DFT results

formula & space group & method & bulk modulus B [GPa] & experiment \\
\hline
α-MoSi2 & I4/mmm & optB86b-vdW & 207 & bulk modulus = 210 GPa \\
fluorite-type strontium fluoride & - & PET-OMat, Reuss's bound at 300 K, on a structure that the potential relaxed and DFT didn't & 60 & bulk modulus = 69.44 GPa (fluorite, 295 K, isothermal, ultrasonic pulse) \\